First-principles data

* Pca2_1 ZrO2:Ce (12.5% of cation sites) with the dopants placed in successive adjacent cation planes perpendicular to the polar phase's c axis, stress-free, Zr28Ce4O64 cell, uniform polarization reversal with oxygen crossing the cation planes, through Pbcm: DFT-LDA (remark: not checked against measurements) switching barrier 133.1 meV per formula unit, energy of the reversed state relative to the start, with the dopants left in place -0.2 meV per formula unit, spontaneous polarization (half the charge switched along c) 72.3 μC/cm²
* Pca2₁ ZrO2 with 18.8% Ce on the cation sites, stress-free, one quasi-random Zr26Ce6O64 cell, uniform polarization reversal through the tetragonal structure: HSE06 on r2SCAN+rVV10 geometries (remark: not checked against measurements) switching barrier 10.7 meV per formula unit
* polar o-HfO2 with 3.12% of the cations replaced by Ca and 1.56% of the O sites left vacant as compensation, (111) film at +2% biaxial strain, one quasi-random Hf31CaO63 cell, uniform polarization reversal through the tetragonal structure: HSE06 on r2SCAN+rVV10 geometries (remark: not checked against measurements; the tetragonal structure is no minimum here, so the path may pass by others) switching barrier 49.3 meV per formula unit
* wurtzite AlN with 4.17% Mg and 4.17% Ti on the cation sublattice, stress-free, one quasi-random Al44Mg2Ti2N48 cell, lowest unconstrained path found for polarization reversal in 48 formula units: DFT-LDA (remark: not checked against measurements) switching barrier 89.2 meV per formula unit
* polar Pca2₁ phase of ZrO2 with 12.5 cat.% In and 12.5 cat.% Nb, stress-free, one quasi-random Zr24In4Nb4O64 cell, uniform polarization reversal through the tetragonal structure: DFT-LDA (remark: not checked against measurements) switching barrier 35.8 meV per formula unit, energy of the reversed state relative to the start, with the dopants left in place 0.2 meV per formula unit, spontaneous polarization (half the charge switched along c) 56.2 μC/cm²
* wurtzite GaN with Zn on 4.17% of the cation sites and Si on 4.17% of the cation sites, stress-free, one quasi-random Ga44Zn2Si2N48 cell, lowest unconstrained path found for polarization reversal in 48 formula units: HSE06 on r2SCAN+rVV10 geometries (remark: not checked against measurements) switching barrier 111.2 meV per formula unit
* polar orthorhombic (Pca21) ZrO2 with Gd on 6.25% of the cation sites, Sc on 6.25% of the cation sites and compensating vacancies on 3.12% of the O sites, stress-free, one quasi-random Zr28Gd2Sc2O62 cell, lowest unconstrained path found for polarization reversal in 32 formula units: HSE06 on r2SCAN+rVV10 geometries (remark: not checked against measurements; a more distorted form of the stress-free polar phase is lower) switching barrier 17.1 meV per formula unit
* polar o-ZrO2 with 9.38% of the cations replaced by Mg and 4.69% of the O sites left vacant as compensation, stress-free, one quasi-random Zr29Mg3O61 cell, uniform polarization reversal with oxygen crossing the cation planes, through Pbcm: DFT-LDA (remark: not checked against measurements; a more distorted form of the stress-free polar phase is lower) switching barrier 138.5 meV per formula unit, energy of the reversed state relative to the start, with the dopants left in place 32.0 meV per formula unit, spontaneous polarization (half the charge switched along c) 74.8 μC/cm²
* polar o-Hf0.5Zr0.5O2 with 6.25% of the cations replaced by Pb and 3.12% of the O sites left vacant as compensation, stress-free, one quasi-random Hf15Zr15Pb2O62 cell, uniform polarization reversal with the polar and spacer layers swapping roles: DFT-LDA (remark: not checked against measurements) switching barrier 66.1 meV per formula unit, energy of the reversed state relative to the start, with the dopants left in place 58.8 meV per formula unit, spontaneous polarization (half the charge switched along c) 47.5 μC/cm²
* Pca21-phase HfO2 in which Zr fills adjacent cation planes normal to a in turn, on 25% of the cation sites, stress-free, Hf24Zr8O64 cell, lowest unconstrained path found for polarization reversal in 32 formula units: r2SCAN meta-GGA (remark: not checked against measurements) switching barrier 61.8 meV per formula unit
* wurtzite AlN with In on 25% of the cation sites, with the dopants filling adjacent basal planes in turn, stress-free, Al36In12N48 cell, lowest unconstrained path found for polarization reversal in 48 formula units: r2SCAN meta-GGA (remark: not checked against measurements) switching barrier 91.8 meV per formula unit
* wurtzite AlN with In on 16.7% of the cation sites, with the dopants confined to every second basal plane, stress-free, Al40In8N48 cell, lowest unconstrained path found for polarization reversal in 48 formula units: DFT-LDA (remark: not checked against measurements) switching barrier 97.7 meV per formula unit